Q: What does r2SCAN+rVV10 give for the etch step (*Si)2(*SiH)SiH + HCl(g) → (*Si)2SiHCl + *SiH2 (HCl breaking the Si-Si dimer bond; doped with P; P in place of a subsurface Si, two bonds from the site) on Si(100)-(2×1), with one H on each dimer atom (1.18 nm² cell) (remark: a state is metallic, and so sensitive to the k-mesh; for very heavy doping, and the dopant's effect is uncertain by about 0.1 eV)?
A: The ΔZPE_rxn (separated reactants → product) is 0.07 eV.

Task: estimate the r2SCAN+rVV10 result for the reaction Si-N + H2O → Si-OH + H-N of one molecule with one Si-N bond in a-SiBCN (8 at.% H, Si28B24N54C8H10 supercell) (at one 1.81 Å bond picked for a low product, with the attacked Si bonded to 4 N, and the leaving N to 2 B and 1 Si at angles of 98° and 110° to the bond) (remark: the glass is a bond-switching model; this glass's gap and easiest reactions may be those of defects; the molecule splits at another bond first).
Answer: ZPE-corrected minus uncorrected reaction energy (both measured from the free gas and the empty glass) 0.14 eV

Task: estimate the r2SCAN+rVV10 result for the etch step *AsH2 + *AsH → *As + AsH3(g) (AsH3 forming from AsH2 and a neighbouring AsH; once the site has reacted with 3 HF) on bare In0.5Ga0.5As(110) (1.46 nm² cell) (remark: the alloy is an ordered stand-in; the initial surface may have a lower form).
Answer: ZPVE correction to the reaction energy to the isolated products -0.06 eV

Q: What does r2SCAN+rVV10 give for the etch step (*Si)SiCl3 + Cl2(g) → *SiCl + SiCl4(g) (Cl2 breaking the last Si-Si back bond; once the site has reacted with 2 Cl2) on Si0.5Ge0.5(100) 2×1 with a single Cl bonded to each dimer atom (1.22 nm² surface cell) (remark: includes the strain of a crowded layer; one random arrangement of the alloy)?
A: The ZPE correction to the reaction energy (separated reactants → separated products) is 0.04 eV.

Task: estimate the r2SCAN+rVV10 result for the etch step (*O)3Si(OH) + HCl(g) + H2O(g) → (*O)3SiCl + H2O(g) + H2O(g) (HCl replacing OH, with H2O as the proton's relay) on amorphous SiO2 (4.1 OH/nm²) (Si site with initial Si–O bond lengths of 1.59, 1.61, 1.64 and 1.65 Å, cell area 1.45 nm²) (remark: one patch of a glass that a learned potential made; one site of one small amorphous model; the surface is metastable, as it has a lower form).
Answer: ZPE correction to the reaction energy (separated reactants → separated products) 0.03 eV

Q: What does r2SCAN+rVV10 give for the reaction Al-O + HF → Al-F + H-O of one molecule with one Al-O bond in amorphous Al2SiO5 (at one 1.8 Å bond picked as typical, with the attacked Al bonded to 4 O, and the leaving O to 1 Si and 2 Al at angles of 92° and 138° to the bond) (remark: a learned potential made the glass)?
A: The ZPE-corrected minus uncorrected reaction energy (both measured from the free gas and the empty glass) is 0.10 eV.

Q: What does r2SCAN+rVV10 give for the etch step *Ti + *OH + HCl(g) → *Ti-Cl + H2O(g) (HCl turning OH into H2O) on TiN(111), with a full layer of O in the places of the next N, and H on one O in three (0.93 nm² surface cell) (remark: a surface atom is also pulled from its site)?
A: The ZPE correction to the reaction energy (separated reactants → separated products) is 0.05 eV.

Task: estimate the r2SCAN+rVV10 result for the etch step *PtF3 + *F → PtF4(g) (the Pt is an adatom, and takes F from the terrace) on Pt(111) with a terrace F density of 0.9 per nm² (1.07 nm² surface cell) (remark: its electronic state is in doubt; the open-shell product is less sure).
Answer: ZPVE correction to the reaction energy to the isolated products 0.00 eV

Q: What does r2SCAN+rVV10 give for the reaction Si-O + H2 → Si-H + H-O of one molecule with one Si-O bond in amorphous Si2N2O (at one 1.65 Å bond picked as typical, with the attacked Si bonded to 1 O and 3 N, and the leaving O to 2 Si at an angle of 115° to the bond) (remark: a learned potential made the glass; other bonds change too)?
A: The ZPE-corrected minus uncorrected reaction energy (both measured from the free gas and the empty glass) is 0.25 eV.

Task: estimate the r2SCAN+rVV10 result for the reaction P-O + HF → P-F + H-O of one molecule with one P-O bond in phosphosilicate glass with one P to eight Si (modelled as Si32P4O74) (at one 1.58 Å bond picked for a low transition state, with the attacked P bonded to 4 O, and the leaving O to 2 P at an angle of 132° to the bond) (remark: the glass is a bond-switching model).
Answer: ZPE-corrected minus uncorrected reaction energy (both measured from the free gas and the empty glass) 0.11 eV

Q: What does r2SCAN+rVV10 give for the ligand transfer F* + TiCl4 → Cl* + TiFCl3, which hands Cl to a top Zn atom (originally bonded to 4 F and 1 O) on fluorinated w-ZnO(10-10) (11.9 F/nm²) (1.34 nm² surface cell) (remark: the surface is metastable, as it has a lower form)?
A: The ZPE correction to the reaction energy (separated reactants → separated products) is 0.01 eV.

Q: What does r2SCAN+rVV10 give for the reaction InCH3(g) + H* → InH(CH3)* (insertion in a surface bond) at a surface Ga atom on H-terminated GaN(0001) (θ(H) = 3/4, in-plane cell area 1.05 nm²) (remark: other bonds change too)?
A: The change in zero-point energy from the separated reactants to the product is 0.07 eV.

Q: What does r2SCAN+rVV10 give for the etch step *RuF3 + *F → RuF4(g) (the Ru is an adatom, and takes F from the terrace) on Ru(0001) with a terrace F density of 4.0 per nm² (1.01 nm² surface cell) (remark: the open-shell product is less sure)?
A: The ZPVE correction to the reaction energy to the isolated products is -0.02 eV.

Q: What does r2SCAN+rVV10 give for the reaction Zr-O + HF → Zr-F + H-O of one molecule with one Zr-O bond in non-crystalline Zr2Al2O7 (one 2.22 Å bond screened for low product energy, nearest neighbours 7 O for the attacked Zr and 3 Zr for the leaving O, whose remaining bonds lie 87° and 104° from this one) (remark: a learned potential made the glass; other bonds change too; the molecule splits at another bond first)?
A: The ZPE-corrected minus uncorrected reaction energy (both measured from the free gas and the empty glass) is 0.14 eV.

Q: What does r2SCAN+rVV10 give for the ligand transfer O* + SOCl2 → O-SOCl* + Cl*, which hands Cl to a top Ni atom (originally bonded to 5 O) on bare NiO(100) (1.38 nm² cell)?
A: The ΔE_ZPE for the reaction, from isolated reactants to product is 0.05 eV.

Task: estimate the r2SCAN+rVV10 result for the etch step *WO2 + *Cl → WO2Cl(g) (the W is an adatom, and takes Cl from the terrace) on W(110) with a terrace Cl density of 3.5 per nm² (1.13 nm² surface cell) (remark: the open-shell product is less sure).
Answer: ZPVE correction to the reaction energy to the isolated products -0.04 eV

Q: What does r2SCAN+rVV10 give for the ligand transfer F* + Sn(acac)2 → acac* + SnF(acac), which hands acac to a top Ga atom (originally bonded to 3 F and 2 O) on fluorinated β-Ga2O3(010) with 11.6×10¹⁴ F/cm² (1.37 nm² surface cell) (remark: the surface is metastable, as it has a lower form)?
A: The ZPE correction to the reaction energy (separated reactants → separated products) is 0.00 eV.

Task: estimate the r2SCAN+rVV10 result for the reaction 2 Bi (top layer) → Bi2(g) + a dimer vacancy (desorption of a group V dimer) at the two atoms of one dimer (bare Bi and bare Bi) on clean Si(001)-2×1, strained by +3.0% in its plane, with its top layer of Bi (2.51 nm² cell) (remark: for the first to leave a perfect terrace).
Answer: zero-point correction to ΔE_rxn, to the separated products -0.06 eV

Q: What does r2SCAN+rVV10 give for the reaction Zn-O + HF → Zn-F + H-O of one molecule with one Zn-O bond in non-crystalline InGaZnO4 (at one 2 Å bond picked for a low transition state, with the attacked Zn bonded to 4 O, and the leaving O to 1 Ga, 2 Zn and 1 In at angles of 111°, 120° and 122° to the bond) (remark: a learned potential made the glass; other bonds change too; the molecule falls apart with no barrier)?
A: The ZPE-corrected minus uncorrected reaction energy (both measured from the free gas and the empty glass) is 0.09 eV.

Q: What does r2SCAN+rVV10 give for the reaction Si-OH + H2O → Si-OH + H2O of one molecule with one Si-OH bond in OH-containing amorphous SiO2 (OH/Si molar ratio 1/6, cell composition Si36O75H6) (at one 1.62 Å bond selected for a low transition-state energy, attacked Si coordinated by 4 O, leaving O by 1 H and 1 Si, Si–O–H angle 114°) (remark: the glass is a bond-switching model; an exchange, so it measures only a rearrangement of the glass)?
A: The ΔZPE of reaction (free gas + empty glass → reacted glass + gas-phase by-product) is -0.01 eV.

Task: estimate the r2SCAN+rVV10 result for the reaction Al-O + HBr → Al-Br + H-O of one molecule with one Al-O bond in amorphous Al2O3 (at one 1.72 Å bond picked for a low product, with the attacked Al bonded to 4 O, and the leaving O to 3 Al at angles of 127° and 148° to the bond) (remark: a learned potential made the glass; other bonds change too; the molecule falls apart with no barrier; the attacked bond doesn't fully break).
Answer: ZPE-corrected minus uncorrected reaction energy (both measured from the free gas and the empty glass) 0.17 eV

Q: What does r2SCAN+rVV10 give for the ligand transfer O* + SiF4 → O-SiF3* + F*, which hands F to a top In atom (originally bonded to 5 O) on clean bixbyite In2O3(111) (1.78 nm² surface cell) (remark: the ligand ends on another atom)?
A: The ΔE_ZPE for the reaction, from isolated reactants to product is 0.01 eV.

Task: estimate the r2SCAN+rVV10 result for the ligand transfer O* + CCl4 → O-CCl3* + Cl*, which hands Cl to a top Sn atom (originally bonded to 5 O) on clean SnO2(110) (rutile) (1.29 nm² surface cell) (remark: other bonds change too; sensitive to the slab's thickness).
Answer: ΔE_ZPE for the reaction, from isolated reactants to product 0.06 eV

Q: What does r2SCAN+rVV10 give for the reaction Si-O + H2O → Si-OH + H-O of one molecule with one Si-O bond in amorphous Si4O5N2 (at one 1.62 Å bond picked as typical, with the attacked Si bonded to 3 O and 1 N, and the leaving O to 2 Si at an angle of 124° to the bond) (remark: a learned potential made the glass; the attacked bond doesn't fully break)?
A: The ZPE-corrected minus uncorrected reaction energy (both measured from the free gas and the empty glass) is 0.12 eV.

Q: What does r2SCAN+rVV10 give for the reaction Hf-O + HF → Hf-F + H-O of one molecule with one Hf-O bond in non-crystalline HfO2 (one bond chosen as representative, 2.01 Å long, coordination 5 O at the attacked Hf and 3 Hf at the leaving O, angles to the bond at that O 104° and 137°) (remark: a learned potential made the glass; other bonds change too; the molecule splits at another bond first; the attacked bond doesn't fully break)?
A: The ZPE-corrected minus uncorrected reaction energy (both measured from the free gas and the empty glass) is 0.12 eV.

Task: estimate the r2SCAN+rVV10 result for the reaction Na-O + H2O → Na-OH + H-O of one molecule with one Na-O bond in non-crystalline Na2Si2O5 (at one 2.2 Å bond picked for a low transition state and for a low product, with the attacked Na bonded to 3 O, and the leaving O to 1 Si and 2 Na at angles of 87° and 145° to the bond) (remark: a learned potential made the glass; other bonds change too; the product is barely a minimum).
Answer: ZPE-corrected minus uncorrected reaction energy (both measured from the free gas and the empty glass) 0.08 eV

Task: estimate the r2SCAN+rVV10 result for the reaction Br* + H* → HBr(g) (recombinative desorption) at an atom of a step's edge and the lower terrace's nearest (C-Br and Si-H) on otherwise H-covered 4H-SiC(0001) with bilayer steps (2.62 nm² cell) (remark: a state with two lone dangling bonds may have a lower, spin-polarized form).
Answer: zero-point correction to ΔE_rxn, to the separated products -0.13 eV

Q: What does r2SCAN+rVV10 give for the etch step HF(g) → F (on 1 Al) + H (on 1 N) (HF splitting its H-F bond, starting over Al and N) on bare (10-10)-oriented AlN substrate (0.93 nm² surface cell)?
A: The ΔZPE_rxn (separated reactants → product) is 0.12 eV.

Task: estimate the r2SCAN+rVV10 result for the reaction Hf-O + H2O → Hf-OH + H-O of one molecule with one Hf-O bond in non-crystalline Hf2Si2O5N2 (single typical site: bond length 2.11 Å, Hf under attack with 4 O and 2 N neighbors, departing O with 1 Si and 2 Hf neighbors at 97° and 100° to the bond) (remark: a learned potential made the glass; other bonds change too; the attacked bond doesn't fully break).
Answer: ZPE-corrected minus uncorrected reaction energy (both measured from the free gas and the empty glass) 0.13 eV

Q: What does r2SCAN+rVV10 give for the reaction P (second layer) + Si (top layer) → P (top layer) + Si (second layer) (direct exchange between the top two layers; the two bonded atoms swap places directly, with no adatom or vacancy to help) on clean Si(001)-2×1 with +1.5% in-plane biaxial strain (2.44 nm² surface cell) (remark: a bare dimer is flat rather than buckled in some state; on this stretched face a flat dimer may be lower)?
A: The ΔZPE of reaction is 0.02 eV.

Q: What does r2SCAN+rVV10 give for the reaction SiMe3* → SiMe2* + Me* (further dissociation; following SiMe3(NMe2) → SiMe3* + NMe2*; the grafted Si is bonded to one Al of the surface) on clean Al(111) (1.10 nm² surface cell) (remark: the initial surface has a lower form)?
A: The ΔZPE of reaction is -0.03 eV.

Task: estimate the r2SCAN+rVV10 result for the reaction Ta-O + NH3 → Ta-NH2 + H-O of one molecule with one Ta-O bond in non-crystalline Ta2O5 (one scissile bond of 2.04 Å selected for a low-lying transition state, with 6 O around the target Ta and 2 Ta around the leaving O, whose other bond is at 159° to it) (remark: a learned potential made the glass; other bonds change too; the attacked bond doesn't fully break; includes a lasting rearrangement of the glass).
Answer: ZPE-corrected minus uncorrected reaction energy (both measured from the free gas and the empty glass) 0.12 eV